- scandium zirconium oxide ScZr3O (Pm-3m, no. 221): r²SCAN+rVV10 elongation of the equilibrium shape 1, flatness of the equilibrium shape 1, share of the equilibrium shape on its main form of face 47 %, mean surface energy of the equilibrium shape 1.743 J/m², formation energy of a 5 nm particle -0.920 eV per atom, sphericity of the equilibrium shape 0.94
- Ti5Si4 (P41212): r2SCAN elongation of the equilibrium shape 1.06, flatness of the equilibrium shape 1, share of the equilibrium shape on its main form of face 24 %, mean surface energy of the equilibrium shape 2.136 J/m², formation energy of a 5 nm particle -0.572 eV per atom, sphericity of the equilibrium shape 0.97
- Ga2GeN4Zn (I-42m, no. 121): r2SCAN elongation of the equilibrium shape 1.01, flatness of the equilibrium shape 1, share of the equilibrium shape on its main form of face 64 %, mean surface energy of the equilibrium shape 2.02 J/m², formation energy of a 5 nm particle -0.300 eV per atom, sphericity of the equilibrium shape 0.91
- ZrRh (Pm-3m): r2SCAN elongation of the equilibrium shape 1, flatness of the equilibrium shape 1, mean surface energy of the equilibrium shape 1.513 J/m², formation energy of a 5 nm particle -0.581 eV per atom, sphericity of the equilibrium shape 0.94
- magnesium indium fluoride MgInF5 (C2/c, no. 15): r2SCAN elongation of the equilibrium shape 1.59, flatness of the equilibrium shape 1.05, share of the equilibrium shape on its main form of face 46 %, mean surface energy of the equilibrium shape 0.57 J/m², formation energy of a 5 nm particle -3.161 eV per atom, sphericity of the equilibrium shape 0.88
- Fe-Pd compound Fe3Pd4 (C2/m, no. 12): r2SCAN elongation of the equilibrium shape 1.024, flatness of the equilibrium shape 1, share of the equilibrium shape on its main form of face 29 %, mean surface energy of the equilibrium shape 1.75 J/m², formation energy of a 5 nm particle 0.088 eV per atom, sphericity of the equilibrium shape 0.94
- Ba-Y-Tl compound BaYTl2 (P4/mmm, no. 123): r²SCAN+rVV10 elongation of the equilibrium shape 1, flatness of the equilibrium shape 1.051, share of the equilibrium shape on its main form of face 26 %, mean surface energy of the equilibrium shape 0.78 J/m², formation energy of a 5 nm particle -0.329 eV per atom, sphericity of the equilibrium shape 0.95
- Ca-Cu-Sn compound Ca2Cu2Sn3 (Cmcm, no. 63): r²SCAN+rVV10 elongation of the equilibrium shape 1.04, flatness of the equilibrium shape 1.009, share of the equilibrium shape on its main form of face 38 %, mean surface energy of the equilibrium shape 0.87 J/m², formation energy of a 5 nm particle -0.278 eV per atom, sphericity of the equilibrium shape 0.95